Calculated properties

formula; theory; remark; reversible work per unit area to separate the interface into two free surfaces [J/m2]; work of adhesion (capped at twice the metal surface energy) [J/m2]; Young contact angle θ_Y [degrees]
Cu(001) on AlF₃(011̄2); r2SCAN+rVV10; this method failed a lab check: a work of adhesion's change between two substrates; 0.41; 0.41; 143